Formula; System; Theory; Remark; Result
β-ZrF₄(100) with one added ZrF₄ unit; ligand transfer F* + SiCl3(CH3) → Cl* + SiFCl2(CH3), which hands Cl to the added Zr atom (originally bonded to 6 F), 1.54 nm² cell; r2SCAN+rVV10; -; "Bader charge of the reacting Zr atom at the transition state 2.83 e; Bader charge of the reacting F atom at the transition state -0.82 e; Bader charge of the reacting Si atom at the transition state 2.98 e; Bader charge of the reacting Cl atom at the transition state -0.65 e"
α-cristobalite SiO2(101) with 4.9 single silanols per nm²; "reaction O-Zr(NEtMe)3* → O-Zr(NEtMe)(NMeCHMe)* + HNEtMe (hydrogen transfer between ligands; following O-H* + Zr(NEtMe)4 → O-Zr(NEtMe)3* + HNEtMe; the grafted Zr is bonded to one O and one OH of the surface), 1.63 nm² cell"; r2SCAN+rVV10; charges from the smooth valence density; "Bader charge of the reacting Zr atom at the transition state 2.43 e; Bader charge of the reacting C atom at the transition state 0.06 e; Bader charge of the reacting H atom at the transition state 0.30 e; Bader charge of the reacting N atom at the transition state -1.28 e"
bare m-ZrO₂(-111); reaction ZnEt2 → ZnEt* + Et* (dissociative adsorption), 1.33 nm² cell; r2SCAN+rVV10; "the saddle may be that of another motion; charges from the smooth valence density"; "Bader charge of the reacting Zr atom at the transition state 2.58 e; Bader charge of the reacting O atom at the transition state -1.27 e; Bader charge of the reacting Zn atom at the transition state 0.97 e; Bader charge of the reacting C atom at the transition state -0.37 e"